Computed values

Formula	Symmetry	Case	Functional	Calculated bandgap energy [eV]
Y3Sc4N7	R-3m	R-3m order with 14% unlike pairs	HSEsol	0.81